DFT results

HSE06 predicts that a B–Cr defect pair (B_Si–Cr_i) in silicon (Si) (charge +1, spin 2, about Cs symmetry, nucleus: Si with 1 B at 2.19 Å, 3 Si at 2.38 to 2.45 Å and 1 Cr at 2.61 Å, 2.61 Å from the atom with the most spin) (remark: the isotropic part lacks core polarization) has a principal ²⁹Si hyperfine value (smallest in size) of -1.81 MHz, a principal ²⁹Si hyperfine value (middle in size) of 3.25 MHz and a principal ²⁹Si hyperfine value (largest in size) of 5.15 MHz.
HSE06 predicts that Fe substituting for Si (Fe_Si) in 4H-silicon carbide [P63mc, hexagonal] (4H polytype, charge +2, spin 1, on the hexagonal site of Si, about C3v symmetry, nucleus: Si with 4 C at 1.87 to 1.93 Å, 3.11 Å from the atom with the most spin, mean of 3 alike) (remark: may be spin-contaminated; the isotropic part lacks core polarization) has a principal ²⁹Si hyperfine value (smallest in size) of -8.09 MHz, a principal ²⁹Si hyperfine value (middle in size) of -8.87 MHz and a principal ²⁹Si hyperfine value (largest in size) of -12.0 MHz.
HSE06 predicts that the Au interstitial (Au_i) in β-silicon nitride [P63/m, hexagonal] (charge 0, spin 1/2, about C3h symmetry, nucleus: Si with 4 N at 1.73 to 1.74 Å, 3.96 Å from the atom with the most spin, mean of 6 alike) (remark: the isotropic part lacks core polarization) has a principal ²⁹Si hyperfine value (smallest in size) of -0.01 MHz, a principal ²⁹Si hyperfine value (middle in size) of 0.56 MHz and a principal ²⁹Si hyperfine value (largest in size) of 0.94 MHz.